DFT results

With PBEsol, we obtain for FeB-type TiSi [Pnma] (+1.6% biaxial strain in the (010) plane) a longest Si–neighbour distance in the first coordination sphere of 2.787 Å and an ε$_{⊥}$ (normal to the (010) plane) of -1.118 %. With r2SCAN+rVV10, we obtain for hexagonal CrPF [P-6m2, No. 187] (on the lattice of WPF) a DOS near E$_{F}$ (about ±0.2 eV) of 0.701 states/eV per atom, a near-E$_{F}$ spin polarization of 63.56 % and a largest single-site spin moment (m$_{max}$) of 3.646 Bohr magnetons. With PET-MAD-S 1.6 (machine-learned potential), we obtain for cubic Zr$_{4}$CN$_{3}$ [Pm-3m, No. 221] a compression modulus of 209 GPa. Calculations on Y2O2Se [I4/mmm] (at 3 GPa) with WC yield a calculated VBM–CBM gap of 2.20 eV.